Simulation summary

HSE06//r²SCAN+rVV10 predicts that the reaction N(surface) + 3 HCl(g) → 3 Cl(surface) + NH3(g) on chlorine-modified β-Si3N4(10-10), obtained from the clean surface by replacing 3.0 N/nm² with 3 Cl apiece (in-plane supercell area: 1.32 nm2) (remark: not checked against measurements; a rebuilt layer, which a real surface needn't reach; this coverage is unstable against its neighbours, or a lower structure was missed) has an avg. reaction energy, zero to current coverage of -3.98 eV and a mean ΔE_rxn from 2.3 nm⁻² up to this coverage of -2.17 eV.
(RPA+rSE)@PBEsol//r²SCAN+rVV10 gives the reaction HCl(g) → HCl(surface, split or whole) on HCl-modified wurtzite ZnO(10-10) (3.0 molecules/nm² adsorbed on the clean surface) (in-plane supercell area: 1.34 nm2) (remark: not checked against measurements) an avg. reaction energy, zero to current coverage of -2.10 eV.
rev-vdW-DF2//r²SCAN+rVV10 predicts that the reaction HF(g) → F(surface) + 1/2 H2(g) on clean Cu(111) surface after uptake of 4.6 F atoms/nm² (in-plane supercell area: 0.66 nm2) (remark: r2SCAN+rVV10 missed its lab check) has an avg. reaction energy, zero to current coverage of -0.09 eV.
RPA@PBEsol//r²SCAN+rVV10 predicts that the reaction OH(surface) + HF(g) → F(surface) + H2O(g) on structurally rearranged OH-functionalized amorphous SiO2 surface following OH-to-F ligand exchange at 1.4 nm⁻² (in-plane supercell area: 1.45 nm2) (remark: not checked against measurements; one patch of a glass that a learned potential made) has an avg. reaction energy, zero to current coverage of -0.37 eV.
HSE06//r²SCAN+rVV10 predicts that the reaction O(surface) + Br2(g) → 2 Br(surface) + 1/2 O2(g) on initially bare anatase TiO2(101), after replacing 2.6 O per nm² by 2 Br each (1.16 nm² cell) (remark: not checked against measurements) has an avg. reaction energy, zero to current coverage of 0.83 eV.
rev-vdW-DF2//r²SCAN+rVV10 gives the reaction 1/2 Br2(g) → Br(surface) on clean Mo(110) surface after uptake of 10.7 Br atoms/nm² (in-plane supercell area: 0.84 nm2) (remark: r2SCAN+rVV10 missed its lab check) an avg. reaction energy, zero to current coverage of -2.01 eV and a mean ΔE_rxn from 7.2 nm⁻² up to this coverage of -0.78 eV.
RPBE//r²SCAN+rVV10 gives the reaction 1/2 H2(g) → H(surface) on originally adsorbate-free diamond(100) with rows of non-buckled dimers in 2×1 order, with 15.8 H nm⁻² added by adsorption (in-plane supercell area: 1.01 nm2) (remark: r2SCAN+rVV10 missed its lab check on metals; r2SCAN+rVV10's magnetism here may be an artefact) an avg. reaction energy, zero to current coverage of -1.79 eV and a mean ΔE_rxn from 11.9 nm⁻² up to this coverage of -1.71 eV.
r²SCAN+rVV10 gives the reaction O(surface) + 2 HBr(g) → 2 Br(surface) + H2O(g) on initially bare α-Al2O3(0001) with 5.1 × 10¹⁴ O atoms/cm² each replaced by 2 Br (in-plane supercell area: 1.37 nm2) (remark: not checked against measurements; a rebuilt layer, which a real surface needn't reach) an avg. reaction energy, zero to current coverage of -0.75 eV and a mean ΔE_rxn from 2.9 nm⁻² up to this coverage of 0.35 eV.
RPA@PBEsol//r²SCAN+rVV10 gives the reaction O(surface) + 2 HF(g) → 2 F(surface) + H2O(g) on F-substituted β-Ga2O3(010) (rearranged, initially clean, 2.9 O replaced per nm², 2 F per replaced O) (in-plane supercell area: 1.37 nm2) (remark: not checked against measurements; a rebuilt layer, which a real surface needn't reach) an avg. reaction energy, zero to current coverage of -2.15 eV.
rev-vdW-DF2//r²SCAN+rVV10 gives the reaction F(g) → F(surface) on TiN(111), with a full layer of O in the places of the next N, after adsorbing 9.7 F per nm² (in-plane supercell area: 0.93 nm2) (remark: not checked against measurements; a rebuilt layer, which a real surface needn't reach) an avg. reaction energy, zero to current coverage of -4.65 eV.
HSE06//r²SCAN+rVV10 predicts that the reaction HF(g) → HF(surface, split or whole) on AlN(10-10), with one OH on each top Al and one H on each top N, after adsorbing 6.5 HF per nm² (in-plane supercell area: 0.93 nm2) (remark: not checked against measurements; a rebuilt layer, which a real surface needn't reach; the starting surface has a lower form) has an avg. reaction energy, zero to current coverage of -1.89 eV and a mean ΔE_rxn from 4.3 nm⁻² up to this coverage of -1.63 eV.
HSE06//r²SCAN+rVV10 gives the reaction 1/2 H2(g) → H(surface) on initially bare Si(100), with buckled dimers (p(2×2)), after adsorbing 8.5 H per nm² (1.18 nm² cell) (remark: r2SCAN+rVV10 missed its lab check on metals; a rebuilt layer, which a real surface needn't reach) an avg. reaction energy, zero to current coverage of -0.88 eV and a mean ΔE_rxn from 6.8 nm⁻² up to this coverage of -0.06 eV.